1. H interstitial defect in the vicinity of the nitrided SiO₂/4H-SiC{0001} polar-face interface, 1.5 Å into the amorphous SiO2 from interface 1, the Si face, (0001), of 4H-SiC against nitrided SiO2, bonded to 1 C at charge +2, bonded to 1 C at charge -1: HSE06 (remark: one site in one model; this method missed its lab check) a_iso (29Si, atom with the most spin, q = 0) -553.1 MHz
2. unsaturated bond on a Si atom bonded to three O atoms, close to the interface of SiO₂ on Si₀.₇₅Ge₀.₂₅(110) strained to match Si, 4.3 angstroms inside the SiO₂ (amorphous) from interface 2: HSE06 (remark: one site in one model; this method missed its lab check) a_iso (29Si, atom with the most spin, q = 0) -1178.8 MHz